Computed values

Task: estimate the HSE06 result for the (100) surface plane of MgCd2O3 (Cmc21, #36) (10.5 Å thick film).
Answer: E_vac − E_VBM 6.5 eV

Task: estimate the PBEsol+SOC result for the (11-20) surface plane of SrCrF6 (R-3m, #166) (3.6 Å thick film).
Answer: E_vac − E_VBM 6.8 eV

Task: estimate the PBEsol result for the (10-10) surface plane of Pb2CdTe3 (P-3m1, #164) (11.6 Å thick film).
Answer: E_vac − E_VBM 4.7 eV

Q: What does rev-vdW-DF2 give for a sheet of HfSeH2 (R-3m) (1 layer)?
A: The E_vac − E_VBM is 5.7 eV.

Task: estimate the PBEsol+D3(BJ) result for the (10-11) surface of CaZn2Bi2 (P-3m1) (10.4 Å film).
Answer: E_vac − E_VBM 4.0 eV

Task: estimate the GAM result for the (010) surface plane of orthorhombic AgGaS2 (4.0 Å thick film).
Answer: E_vac − E_VBM 6.2 eV

Q: What does LDA give for the (100) surface plane of HfWO4 (P4/nmm, #129) (3.5 Å thick film)?
A: The E_vac − E_VBM is 3.9 eV.

Q: What does LDA give for the (11-20) surface plane of SrCuAs (P63/mmc, #194) (4.2 Å thick film)?
A: The E_vac − E_VBM is 3.8 eV.